DFT results

Formula & Space group & System & Functional & Electronic DOS in a window of about ±0.2 eV centered on the Fermi energy [states/eV per atom] \\
\hline
TaWSSe$_{3}$ & P3m1 & +1.5% equibiaxial strain in (0001), other strain components zero & revPBE & 0.443 \\